Compound  Symmetry  Case  Method  E(ε) − E(0) [meV/atom]  Uniaxial tensile stress (negative in compression) [GPa]
Hf₄SnGeSi₂O₁₆  P-4m2  under uniaxial strain of -1.6% in the [001] direction  MACE-MPA-0 (machine-learned potential)  3.225  -5.540